First-principles data

pristine Pt(111), C atom (bonded to 3 H and Si; one of 3 alike) of intact adsorbed SiMe3Cl, coverage 0.94 × 10¹⁴ cm⁻²; r2SCAN ΔSCF on r2SCAN+rVV10 geometries (remark: its lab check passed, but had no case like this; at best metastable, as a reacted form is lower); core-level C 1s binding energy (from the Fermi level, calibrated to one measured line): 283.53 eV
Q³ α-cristobalite SiO2(101) surface (4.9 SiOH nm⁻²), band of the O-H stretch of weakly hydrogen-bonded OH bonded to Si (mixed with the O-H stretch of weakly hydrogen-bonded OH bonded to Hf and Si; one mode per cell) at the reacting site after the step O-HfBr3* + H → O-HfBr2* + HBr (earlier: HfBr4 binds at O-H and loses Br as HBr), computational cell 1.6 nm² in area; PBEsol (remark: the product may have lower forms); mean length of the stretching bonds: 0.989 Å
fluorinated rutile SnO2(110), with 9.3 F per nm², reaction Sn* + 4 F* + Hdmae(g) → Sn vacancy + SnF3(dmae)(g) + HF(g) (dmae = 2-dimethylaminoethoxide) at a top Sn atom (originally bonded to 5 O and 1 F), 1.29 nm² cell; rev-vdW-DF2//r2SCAN+rVV10 (remark: r2SCAN+rVV10 missed its lab check on which materials etch; sensitive to the slab's thickness); overall reaction energy per atom removed: 3.91 eV
gas-phase dissociation SeMe(NHtBu) → Se(NHtBu) + CH3; CCSD(T)//ωB97X-D3(BJ) (remark: not checked against measurements); bond dissociation energy at 0 K: 2.29 eV
Ru(CO)5(ads) → Ru(CO)4(ads) + CO(ads) on the Al-terminated (100) surface of RuAl at a CH3CH(CH2)CH3 precoverage of 3.1 nm⁻², slab area 1.61 × 10⁻¹⁴ cm² per cell; RPBE//rev-vdW-DF2 (remark: the reactant is unbound in this method, so this means little); activation barrier from the adsorbed reactant: 0.84 eV
Zr at the Σ13 (31-40)[0001] STGB in hcp Ru, solute concentration at the boundary of 1 atom/0.83 nm²; r2SCAN (remark: not checked against measurements; the host has moments that may be an artifact); free-surface segregation energy from a substitutional site in bulk Ru (negative if bound) (solute at its most stable site on either fracture surface): -1.90 eV
calcium difluoride (CaF2) (Fm-3m), (Y(Ca) + O(F)) complex, most stable configuration of each charge state; DD-r2SCAN (remark: not checked against measurements); relaxation volume (charge +1, Fermi level at the valence band top): 2.5 Å³; relaxation volume (charge +1, Fermi level at the conduction band bottom): 13.8 Å³
elemental silicon (Si) (Fd-3m), substitutional Mn on the Si site at a perfect 60° dislocation, Burgers vector 1/2⟨110⟩, line along ⟨110⟩, glide plane (111), core structure: glide set, with a 5/7 ring and its core atoms paired along the line, one defect per 15.4 Å of line; r2SCAN (remark: this method missed its lab check; the clean dislocation would itself be charged); binding energy to the dislocation (positive if they attract, charge 0): 1.38 eV
single Au adatom at a square-microfacet (A-type) step on the Rh(111) surface; transition-state theory on RPBE with PBEsol's prefactor (remark: the same calculation in r2SCAN+rVV10 missed its lab check on barriers); rate per path of hopping on the terrace (25 °C): 1.9e+10 s⁻¹; rate per path of hopping on the terrace (100 °C): 4.3e+10 s⁻¹
β-Si3N4(0001) with 6.0 NH2/nm² and 6.0 NH/nm², band of the rock of NH2 bonded to Si (2 modes per cell) at the reacting site after the step N-H* + Mo(NtBu)2(NMe2)2 → N-Mo(NtBu)2(NMe2)* + HNMe2, computational cell 1.5 nm² in area; r2SCAN+rVV10 (remark: the product may have lower forms); share of the named motion in the band: 73 %
RuHCl3 + SiH4 → RuH2Cl2 + SiH3Cl (gas-phase ligand exchange); transition-state theory with Eckart tunneling on ωB97M-V//ωB97X-D3(BJ) (remark: not checked against measurements; a ground state's spin is unsure; spin-contaminated; needs a change of spin, so may be far slower; a path in another spin may be far faster); log10 of the rate constant in cm³ molecule⁻¹ s⁻¹ (100 °C, singlet path, high-pressure limit): -15.8; log10 of the rate constant in cm³ molecule⁻¹ s⁻¹ (200 °C, singlet path, high-pressure limit): -15.3; log10 of the rate constant in cm³ molecule⁻¹ s⁻¹ (300 °C, singlet path, high-pressure limit): -14.9; log10 of the rate constant in cm³ molecule⁻¹ s⁻¹ (400 °C, singlet path, high-pressure limit): -14.6
GaSe-type Ga2SeTe bilayer (upper layer Te-Ga-Ga-Se, lower layer Se-Ga-Ga-Te, from the bottom) sliding from AbbA BccB to AbbA CaaC stacking, bottom-up stacking notation, uppercase anions; optB86b-vdW (remark: not checked against measurements; sensitive to the choice of valence shells); energy of a shear domain wall (Frenkel-Kontorova model): 0.696 eV/nm; energy of a tensile domain wall (Frenkel-Kontorova model): 1.114 eV/nm; width of a tensile domain wall (Frenkel-Kontorova model): 6.27 nm
zirconium(III) nitride (ZrN) (Fm-3m), constant hydrostatic P = −2 GPa, (110)[1-10] shear, other σij relaxed, stress and strain referenced to the state under P alone; r2SCAN (remark: past the first instability in r2SCAN); true shear stress (at 14% shear strain): 23.9 GPa; true shear stress (at 17.5% shear strain): 25.0 GPa; true shear stress (at 21% shear strain): 24.7 GPa; true shear stress (at 24.5% shear strain): 23.5 GPa
gallium mononitride (GaN), (Mn(Ga) + Cd(Ga)) complex, charge -1, spin 2, about Cs symmetry, nucleus: Ga with 4 N at 1.94 to 1.95 Å, 3.2 Å from the atom with the most spin, mean of 2 alike; HSE06 (remark: the isotropic part lacks core polarization); isotropic ⁶⁹Ga hyperfine coupling a: 13.1 MHz; axial ⁶⁹Ga hyperfine coupling b (A∥ = a + 2b): 0.81 MHz
amorphous In-Ga oxide (In:Ga = 2:1), In atom (bonded to 6 O; 3.16 Å from the defect) at interstitial H (charge -1; as H on metal; nearest metals In at 1.9 Å, In at 1.9 Å, Ga at 2.6 Å, In at 3.2 Å and Ga at 3.3 Å); HSE06 on r2SCAN geometries (remark: such values missed their lab check, which had only other elements; a learned potential made the glass; usually not the lowest form at this charge; includes a lasting rearrangement of the glass); quadrupole coupling C_Q of ¹¹⁵In: 145 MHz
free-standing WSi2N4 monolayer with an Si adatom; HSE06 (remark: not checked against measurements); formation energy when neutral (from diamond-structure Si): 4.07 eV
In-Zn-O in the amorphous phase (In:Zn at. ratio 1:5), Zn atom (bonded to 4 O; to 5 O without the defect; 3.57 Å from the defect) at interstitial H (charge -1; as H on metal; nearest metals Zn at 1.7 Å, Zn at 1.7 Å, Zn at 1.9 Å, Zn at 3.1 Å and Zn at 3.2 Å); r2SCAN (remark: not checked against measurements; a learned potential made the glass; usually not the lowest form at this charge; without the cell's charged background, about 0.2 eV higher per unit of positive charge; with the core hole its sign may differ); initial-state Zn 1s binding-energy shift (relative to its element's mean in the defect-free film): 0.39 eV; initial-state Zn 1s binding-energy shift (relative to the same atom without the defect): 0.11 eV
SrHfO3 perovskite (1 W_Hf + 1 Sr vacancy per 8 f.u.), lowest-energy configuration found, zero stress, space group P1, pseudocubic axes with a ≤ b ≤ c; LDA (remark: not checked against measurements; includes local shifts around the defects); mean polar displacement of Hf along a: 0.012 Å; mean polar displacement of Hf along b: 0.010 Å; mean polar displacement of Hf along c: 0.034 Å
aluminium nitride (AlN), (V(N) + Zr(Al)) complex, charge 0, spin 1, about Cs symmetry, nucleus: Al with 3 N at 1.90 to 1.92 Å, 2.93 Å from the atom with the most spin, mean of 2 alike; r2SCAN on HSE06 geometries; quadrupole coupling eQVzz/h of ²⁷Al: 3.54 MHz; net spin on the atom (in its Voronoi cell): 0.197 electrons
the reaction SiCl2CH3* → SiClCH3* + Cl* on Ni/Si-terminated NiSi(010) (axes b < a < c); RPBE//rev-vdW-DF2; activation barrier from the adsorbed reactant: 0.39 eV
amorphous Ga-Zn oxide (Ga:Zn = 2:1), O atom (bonded to 3 Ga; to 4 Ga without the defect; 3.97 Å from the defect) at an O vacancy holding two H (charge +2; as one H on metal and a hydroxyl; the missing O was bonded to 2 Ga and 1 Zn; nearest metals Ga at 1.7 Å, Zn at 2.0 Å, Ga at 2.5 Å, Zn at 2.9 Å and Ga at 3.1 Å); r2SCAN (remark: not checked against measurements; a learned potential made the glass; includes a lasting rearrangement of the glass; without the cell's charged background, about 0.2 eV higher per unit of positive charge; with the core hole its sign may differ); initial-state O 1s binding-energy shift (relative to its element's mean in the defect-free film): 0.46 eV; initial-state O 1s binding-energy shift (relative to the same atom without the defect): 0.82 eV
hydroxylated α-Al2O3(0001) surface with 15.3 bridging OH groups per nm², band of the Al-O stretch of OH bonded to two Al (mixed with the Al-O stretch of OH bonded to two Al and Ru; one mode per cell) at the reacting site after the step O-H* + Ru(EtCp)2 → O-Ru(EtCp)* + EtCpH, computational cell 1.4 nm² in area; PBEsol (remark: not checked against measurements; the product may have lower forms; less sure, as it couples to atoms that were held); infrared intensity (per cell, field normal to the surface): 1.5 km/mol
monoclinic HfO2(001) on amorphous SiO2, Hf atom (bonded to 6 O at 2.10 to 2.60 Å and 1 Hf at 3.56 Å; 1.8 Å from the defect's centre; 6.4 Å into the monoclinic HfO2 from the other interface) at an O vacancy (charge -2; 5.9 Å into the monoclinic HfO2 from the interface) in a stack; PBEsol ΔSCF on HSE06 geometries (remark: atoms' shifts narrowly missed their lab check; one small model of the interface; the frozen core made Hf's shifts 21% too large in test molecules); core-level Hf 4f binding-energy shift (relative to the mean line inside the monoclinic HfO2 without the defect): -1.59 eV; initial-state part of the Hf 4f shift (relative to the mean line inside the monoclinic HfO2 without the defect): -0.73 eV; final-state (screening) part of the Hf 4f shift (relative to the mean line inside the monoclinic HfO2 without the defect): -0.86 eV
Ge–N hydrolysis step in wet etching of surface-oxidized germanium nitride by aqueous acid (H3O⁺ on the GeF3-NH2 cluster), 3 added explicit waters, c(etchant) = 1 mol/L, along the associative path; ωB97M-V/SMD//B3LYP-D4 (remark: this method missed its lab check); Gibbs energy of the fourth transition state relative to the separated reactants (Ge-N breaks and 2 H transfers, 25 °C): 34.0 kJ/mol; Gibbs energy of the product complex relative to the separated reactants (25 °C): -65.7 kJ/mol
amorphous multicomponent oxide with In, Ga and Zn cations in a mole ratio of 3:1:2, Zn atom (neighbours O at 1.95, 2.02 and 2.03 Å; H at 1.75 Å; nearest metal In at 2.93 Å; 1.74 Å from the defect) at an O vacancy holding one H (charge -1; as H on metal; the missing O was bonded to 1 In and 3 Zn; nearest metals Zn at 1.7 Å, Zn at 1.9 Å, In at 2.0 Å, Zn at 2.1 Å and Zn at 3.3 Å); r2SCAN (remark: such values missed their lab check; a learned potential made the glass; it may ionize in a larger cell; metals trap two of the electrons, and in HSE06 such forms are almost never as stable as charge +1); quadrupole coupling C_Q of ⁶⁷Zn: -15.4 MHz; field-gradient asymmetry η: 0.83
formation of Al(CH3)2* and H* from AlH(CH3)2* on the Al/Rh-terminated RhAl(110) slab at an initial coverage of 15.8 Rh* per nm², slab area 1.01 × 10⁻¹⁴ cm² per cell; rev-vdW-DF2; Al-H distance in the transition state (breaking bond): 2.44 Å; magnitude of the transition state's imaginary frequency (rigid slab): 298 cm-1; net Bader charge on the adsorbate in the transition state: 1.00 e; zero-point correction to the forward barrier: -0.04 eV
step in which adsorbed CHCHCCH and adsorbed O react to give adsorbed CHCCHC and adsorbed OH on Ir(100); optB88-vdW//rev-vdW-DF2 (remark: the same calculation in rev-vdW-DF2 missed its lab check); activation barrier from the separately adsorbed reactants: 1.06 eV
[Ag(SO4)2]³⁻ trianion in the aqueous phase, linear, singlet, ligand bound by 2 sulfuryl O; ligand, in any protonation state: sulfate; ωB97M-V/SMD//B3LYP-D4 with no outer waters; Wiberg bond order from Ag to the ligand's sulfuryl O: 0.23
Aurivillius-phase strontium bismuth tantalum oxide (Cmc2_1), Au(Bi) defect; HSE06; distance from the Au atom to its nearest neighbour, O (charge +4): 1.94 Å; displacement of the Au atom from the lattice site (charge +4): 0.92 Å; distance from the Au atom to its nearest neighbour, O (charge +3): 1.93 Å; displacement of the Au atom from the lattice site (charge +3): 0.88 Å; distance from the Au atom to its nearest neighbour, O (charge +2): 1.97 Å; displacement of the Au atom from the lattice site (charge +2): 0.77 Å
gaseous InC13H27O2, the monomer of In2(C5H9O2)2(C4H9)4 (C5H9O2 has SMILES [O-]CC1CCCO1, C4H9 has SMILES [CH2-]C(C)C), from the crystal with space group P-1, 1 formula unit per primitive cell, hypothetical packing copied from the Al analogue; rev-vdW-DF2; dipole moment: 4.11 D; lowest harmonic wavenumber: 18 cm-1
a shorted capacitor of polar (Pca21) Hf0.5Zr0.5O2 (001) between Nb(110) electrodes, 8 cation planes thick, ordered alloy, bcc Nb strained to fit the film, abrupt single-domain model, polarization counted from cubic fluorite, polarized from bottom to top, with one O moved from the film's outermost layer into the electrode at the top interface, one per 79 Å², neutral cell; RPBE on r2SCAN+rVV10 geometries (remark: the same calculation in r2SCAN+rVV10 missed its lab check); energy to move that O into the electrode: 0.93 eV
transition state for diffusion of F into the Ni-terminated δ-Ni2Si(100) surface, axis setting b < a < c, 1.9 F atoms nm⁻², between the preferred surface site and the preferred site 0 to 2.15 Å below the surface; rev-vdW-DF2 (remark: rough, as the saddle is mainly a motion of other atoms; the saddle leads to a state with a displaced host atom); vibrational frequency of F in the fixed host (lower of two modes across the path): 188 cm⁻¹; vibrational frequency of F in the fixed host (higher of two modes across the path): 302 cm⁻¹